{"compound": "ferroelectric orthorhombic HfO₂", "system": "(C_O + Si_Hf) complex, charge -1, spin 1/2, on the O site with 4 Hf at a mean 2.18 Å, about C1 symmetry, nucleus: O with 3 Hf at 2.03 to 2.10 Å, 2.48 Å from the atom with the most spin", "method": "HSE06 hybrid DFT", "remark": "this charge is never the stable one; the electron may be partly the host's own", "principal component of A(¹⁷O) with the smallest absolute value [MHz]": -32.2, "oxygen-17 hyperfine interaction tensor eigenvalue with the middle absolute value [MHz]": -32.5, "¹⁷O principal hyperfine coupling constant (largest in magnitude) [MHz]": -62.8, "core spin-polarisation contribution to A_iso(¹⁷O) [MHz]": 7.81}
{"compound": "tetragonal P4mm BaTiO₃(001) ferroelectric capacitor with Pt(001) electrodes under short-circuit boundary conditions", "system": "17 cation planes thick, ending in TiO2, fcc Pt strained to fit the film, abrupt single-domain model, with Nb in place of all the outermost cations at its top interface, polarized toward the top interface, at the interface that the polarization points toward", "method": "r²SCAN+rVV10", "remark": "not checked against measurements", "areal number density of film Nb to electrode Pt contacts [per nm²]": 6.4, "minimum distance between Nb in the film and Pt in the electrode [angstrom]": 2.41, "average Nb(film)–Pt(electrode) contact distance [angstrom]": 2.41}